DFT results

Compound  Symmetry  System  Functional  Remark  Result
tin ditelluride  No. 166  -  rVV10  doubtful: it relaxed to a cell whose proportions differ from the given one's by over 8%  DOS near EF (about ±0.2 eV) 0.686 states/eV per atom
Pb2ZrTaO6  No. 160  -  rSCAN  -  DOS near EF (about ±0.2 eV) 0.433 states/eV per atom
WMoSi2  Imm2  -  rMS-RPBEl  -  DOS near EF (about ±0.2 eV) 0.364 states/eV per atom; mean Fermi speed 4.461 10⁵ m/s
YNiLiSi2  I-4m2  -  mBEEF  -  DOS near EF (about ±0.2 eV) 0.392 states/eV per atom
PtPdZn  No. 107  -  DFT (LDA)  -  DOS near EF (about ±0.2 eV) 0.366 states/eV per atom; mean Fermi speed 8.227 10⁵ m/s
CuZr2Sb3  No. 115  -  rSCAN  -  DOS near EF (about ±0.2 eV) 0.495 states/eV per atom
Pt2Au3  No. 166  +1% equibiaxial strain in (0001)  DFT-HSE06  -  DOS near EF (about ±0.2 eV) 0.352 states/eV per atom; E_strained − E_unstrained 3.210 meV atom⁻¹; mean in-plane stress σ∥ (positive = tensile) 2.997 GPa
hexagonal zirconium(II) oxide  -  sheared by +5.4% between the [0001] and [1-100] axes  HSE03  -  DOS near EF (about ±0.2 eV) 0.023 states/eV per atom; E_strained − E_unstrained 16.61 meV atom⁻¹; shearing stress 7.729 GPa
In4NSb3  No. 156  -  HSE12+SOC  -  DOS near EF (about ±0.2 eV) 0.092 states/eV per atom
Ti4Mo3Cu  No. 47  -  DFT (LDA)  -  DOS near EF (about ±0.2 eV) 1.102 states/eV per atom
Zr4O  No. 221  -  DFT-HSE06  -  DOS near EF (about ±0.2 eV) 0.568 states/eV per atom
Rh2InSn  No. 123  -  DFT-PBEsol  -  DOS near EF (about ±0.2 eV) 0.511 states/eV per atom; G_VRH 46.37 GPa; Hill-averaged Young's modulus 127.5 GPa; elastic modulus C11 222.5 GPa; elastic modulus C12 131.8 GPa; elastic modulus C13 155.3 GPa
BaCu4As2  No. 65  +2.4% (100) biaxial strain, out-of-plane dimension fixed  MS-PBEl  -  DOS near EF (about ±0.2 eV) 0.361 states/eV per atom
PtNiSi  No. 156  -  DFT-PBEsol  -  DOS near EF (about ±0.2 eV) 0.402 states/eV per atom; G_VRH 60.38 GPa; Hill-averaged Young's modulus 163.6 GPa; elastic modulus C11 321.1 GPa; elastic modulus C12 177.0 GPa; elastic modulus C13 150.8 GPa
Ti2RhPtGe2  P-6m2  -  OFR2  -  DOS near EF (about ±0.2 eV) 0.628 states/eV per atom
Ba2SrAg  No. 99  -  DFT-PBEsol  -  DOS near EF (about ±0.2 eV) 1.005 states/eV per atom; mean Fermi speed 3.044 10⁵ m/s; G_VRH 9.55 GPa; Hill-averaged Young's modulus 23.86 GPa; elastic modulus C11 35.23 GPa; elastic modulus C12 5.51 GPa